LaScSe2S (Pnma)
functional: DFT (r2SCAN)
E_f: -2.27 eV/atom